PBE0 predicts that InBN2 [P3m1] has a calculated minimum direct band gap of 2.693 eV.